Computed values

We ran r²SCAN on monoclinic NaUVO6 (P21/c, monoclinic) and found that its electron effective mass along [010] is 3.5 mₑ and its electron m* (∥ c) is 7.0 mₑ.
We ran r²SCAN on Rb2MoO2F4 (Ama2) and found that its main component V_zz of the EFG tensor at Mo is 12.3 ×10²¹ V/m², its (V_xx − V_yy)/V_zz at the Mo site is 0.43, its abs(C_Q) for Mo is 6.55 MHz, its highest-frequency Mo NQR line is 1.90 MHz, its main component V_zz of the EFG tensor at O is 5.77 ×10²¹ V/m² and its (V_xx − V_yy)/V_zz at the O site is 0.28.
We ran r²SCAN on hexagonal VCr2B6 (P6/mmm, hexagonal) and found that its mean atoms-in-molecules (AIM) basin volume for V is 8.1 Å3, its mean atoms-in-molecules (AIM) basin volume for Cr is 8.2 Å3 and its mean atoms-in-molecules (AIM) basin volume for B is 7.6 Å3.
We ran r²SCAN on CsCl-type ScAg and found that its modulus of elasticity in shear is 33.8 GPa, its E-modulus is 90.1 GPa, its transverse contraction ratio is 0.33, its crystal density is 6.37 g/cm³, its bulk modulus of elasticity is 89.3 GPa and its universal anisotropy factor A_U is 0.95.
We ran r²SCAN on SnSi(PO4)2 (C2/m) and found that its Pugh ratio (K/G) is 1.60, its speed of sound (longitudinal) is 6.66 km s⁻¹, its shear wave velocity is 3.89 km s⁻¹, its average sound speed v_avg is 4.31 km s⁻¹, its Debye temperature T_D is 566 K and its κ_min is 1.6 W/m-K.
We ran r²SCAN on V4FePt5 (P4/mmm) and found that its main component V_zz of the EFG tensor at Fe is 4.97 ×10²¹ V/m² and its (V_xx − V_yy)/V_zz at the Fe site is 0.00.
We ran r²SCAN on Sr6Pd2PtN (P21/c) and found that its main component V_zz of the EFG tensor at N is 0.80 ×10²¹ V/m², its (V_xx − V_yy)/V_zz at the N site is 0.78, its abs(C_Q) for N is 0.394 MHz and its highest-frequency N NQR line is 0.372 MHz.
When rhombohedral LaNi2Ir (R-3m, rhombohedral) is calculated with r²SCAN, the spectral width of the hyperbolic regime is 0.00 eV and the average interband contribution to Im(ε) in the 800–2500 nm range is 36.
When MgMnZn6 (Pmm2) is calculated with r²SCAN, the net magnetization is 0.47 μ_B/atom.
When cubic NaLiBaSn (F-43m, cubic) is calculated with r²SCAN, the λ at the reflectance dip is 660 nm and the minimum reflectance of the dip is 39 %.
We ran r2SCAN+rVV10 on monoclinic C7H8O4 (P21/c, monoclinic) and found that its E_above_hull is 335 meV/atom, its cohesive energy is 4.76 eV/atom and its crystal density is 1.56 g/cm³.
When tetragonal TmPaGe2O8 (I-4m2, tetragonal) is calculated with r²SCAN, the shortest Ge–O distance is 1.75 Å, the shortest Pa–O distance is 2.23 Å and the shortest Tm–O distance is 2.24 Å.
When NiRhIrPd (P4mm) is calculated with r²SCAN, the E_f is 0.03 eV/atom.
When C12H10BiI3N2 (P-1) is calculated with r2SCAN+rVV10, the hole effective mass along a direction 8° from [011] is 2.6 mₑ, the hole effective mass along a direction 14° from [11−1] is 6.7 mₑ and the hole effective mass at 24° from the normal to the bc plane is 19 mₑ.
When Mo3Rh5 (Amm2) is calculated with r²SCAN, the λ at the reflectance dip is 560 nm and the minimum reflectance of the dip is 66 %.
We ran r²SCAN on Pb4Sn2Sb2O13 (Imm2) and found that its E_above_hull is 0.0 meV/atom, its cohesive energy is 4.46 eV/atom, its crystal density is 8.46 g/cm³ and its spin-orbit-corrected formation energy per atom is -1.547 eV/atom.
We ran r2SCAN with spin–orbit coupling on Na2PoO2(OH)4 (C2/c) and found that its VB spin splitting is 0.00 meV, its k-linear spin-splitting coefficient of the valence band is 0.00 eV Å, its CB spin splitting is 0.00 meV and its SOC-induced spin-splitting parameter α (conduction band) is 0.00 eV Å.
We ran r²SCAN on recoil-free γ-ray resonance absorption by tin-119 in rhombohedral Sc2MgPd4Sn (R-3m, rhombohedral) and found that its Sn Mössbauer isomer shift with respect to CaSnO3 or SnO2 is 1.44 mm/s, its QS(Sn) is -0.08 mm/s, its main component V_zz of the EFG tensor at Sn is 0.93 ×10²¹ V/m² and its (V_xx − V_yy)/V_zz at the Sn site is 0.00.
When tetragonal Zr8Bi (I4/mmm, tetragonal) is calculated with r²SCAN, the Zr 4d PDOS per atom integrated over occupied states is 3.1, the centre of gravity of the occupied Zr 4d states with respect to the Fermi energy is -1.36 eV, the Bi 6s PDOS per atom integrated over occupied states is 1.6, the centre of gravity of the occupied Bi 6s states with respect to the Fermi energy is -11.81 eV, the Bi 6p PDOS per atom integrated over occupied states is 3.6 and the centre of gravity of the occupied Bi 6p states with respect to the Fermi energy is -3.67 eV.
When orthorhombic TiNbCu4 (Immm, orthorhombic) is calculated with r²SCAN, the worst-axis ρ_0λ is 19.0 ×10⁻¹⁶ Ω m².
When Eu2O2(CO3) (Cmcm) is calculated with r²SCAN, the Eu 5d PDOS per atom integrated over occupied states is 1.1, the Eu 5d-band center vs. VBM (occupied states) is -3.04 eV, the Eu 4f PDOS per atom integrated over occupied states is 6.2, the Eu 4f-band center vs. VBM (occupied states) is -1.07 eV, the C 2p PDOS per atom integrated over occupied states is 1.4 and the C 2p-band center vs. VBM (occupied states) is -6.99 eV.
When monoclinic RbAgYBr6 (C2, monoclinic) is calculated with r2SCAN+rVV10, the electron effective mass along [010] is 4.5 mₑ and the electron mass 22° off the [101] direction is 25 mₑ.
We ran r2SCAN+rVV10 on cubic InSn2Bi (Fm-3m, cubic) (remark: elastically unstable) and found that its C11 is 39.0 GPa, its C12 is 56.9 GPa and its C44 is 14.8 GPa.
When orthorhombic La4GaSnO (Cmcm, orthorhombic) is calculated with r²SCAN, the spectral reflectance R(λ) at 450 nm is 48 %, the spectral reflectance R(λ) at 550 nm is 47 %, the spectral reflectance R(λ) at 633 nm is 49 % and the spectral reflectance R(λ) at 650 nm is 49 %.